According to RPA@r2SCAN, NCl (F-43m) (remark: doubtful: it includes the strain energy of another functional's geometry) has a structural energy difference relative to the P-1 form of 2967 meV atom⁻¹.